## Hg₆TeSSe₄ (Cm)
BLYP results
calculated band gap: 0.00 eV

## SnS (I4/m), (100) facet, 16.6-Å-thick slab
r2SCAN+rVV10 results
surface energy: 0.17 J/m2

## CoTeBr (Cm), I-on-Te substitution, sublattice concentration 1/12
rVV10 results
net spin moment of the cell: 1 μB
largest spin moment on one atom: 0.581 μB

## tetragonal perovskite KNbO₃, Ni-on-Nb substitution, 25% Ni doping
PBEsol results
remark: doubtful: the moment doesn't fit the electron count, so bands are partly filled on this k-mesh
net spin moment of the cell: 0.628 μB
largest spin moment on one atom: 0.062 μB

## IrCo₂Pt (P4/nmm)
PBEsol+SOC results
density of states within about 0.2 eV of the Fermi level: 1.421 states/eV per atom
largest spin moment on one atom: 1.525 μB
largest orbital moment on one atom, in size: 0.074 μB

## MgIrCoAl (F4̄3m), Rh-on-Co substitution, sublattice concentration 1/8
optB86b-vdW results
density of states within about 0.4 eV of the Fermi level: 0.693 states/eV per atom

## MoP, (110) film, ≈8 Å thick, P → N substitution at the outermost P sites
PBEsol results
mean distance to the nearest neighbour: 2.158 Å
height between the outermost atoms: 6.192 Å
distance from a replaced site to the nearest atom of the rest of the film: 1.957 Å

## TaNi₅ (Cmmm), (100) facet, 3.6-Å-thick slab
HSE06 results
density of states within about 0.2 eV of the Fermi level: 0.556 states/eV per atom

## AuAl (Pnma), Tl-on-Al substitution, 25% Tl doping
r2SCAN+SOC results
density of states within about 0.4 eV of the Fermi level: 0.250 states/eV per atom

## VNi₂Te₃ (P2₁/m)
r2SCAN+D3(BJ) results
volume: 21.4 Å³/atom

## AgAlO₂ (I4̄2d), neutral Ag interstitial, pure-element reservoirs, 32-atom supercell
r²SCAN results
defect formation energy: 3.41 eV

## Rh₃BSn (P4/mbm), (100) facet, 11.4-Å-thick slab
SevenNet-0 (machine-learned potential) results
surface energy: 1.49 J/m2

## PtPdTe₄, (110) film, slab thickness of about 12 Å, surface indexed in the ordered cell
HSEsol results
remark: doubtful: this k-mesh is coarse for a metal
work function: 4.93 eV

## high-temperature hexagonal BaAl₂O₄, Br-on-O substitution (5-fold site), 4.17% Br doping
r2SCAN+D3(BJ) results
net spin moment of the cell: 1 μB
largest spin moment on one atom: 0.033 μB

## MgAc₂O₄ (I4/mmm), N-on-O substitution (next to 2 Mg), sublattice concentration 1/20
PBEsol results
remark: doubtful
calculated widest gap near the Fermi level: 1.362 eV

## CrBr2 (P42/mnm), (001) surface, 7.5 Å film
r2SCAN+rVV10 results
net moment: 1.33 μB/atom

## In₅AlAs₃Sb₃ (Pm), neutral In-on-As antisite defect (site 1 of 3), cell size N_atoms = 24
r2SCAN0 results
remark: doubtful
net spin moment of the cell: 0.000 μB

## SrCuSi₃ (I4mm), In-on-Si substitution (5-fold site), sublattice concentration 1/27
vdW-DF2 results
substitution energy: 0.14 eV

## Sc8InS4 (I4/m), neutral Sc vacancy (site 1 of 2), 26-atom cell, from the pure elements
r2SCAN+rVV10 results
remark: doubtful: it includes the strain energy of another functional's geometry
defect formation energy: 2.06 eV

## BaNi3 (R-3m), (11-20) surface, 4.1 Å film
LDA results
net moment: 0.32 μB/atom

## TiTaMoRh (F-43m), Cr substituting for Mo, 1 in 8
PET-OMat-S (machine-learned potential) results
substitution energy: 0.46 eV

## In₄P₃As (P3m1), (112̄0) facet, 4.2-Å-thick slab
r2SCAN+D3(BJ)-ATM results
calculated smallest direct gap: 2.236 eV

## Ga2Al3BN6 (R3)
HSE06 results
calculated widest gap near the Fermi level: 4.767 eV
calculated gap between filled and empty levels: 4.767 eV

## TiCu₄ (Pnma), (001) facet, 6.4-Å-thick slab
r²SCAN results
surface energy: 2.02 J/m2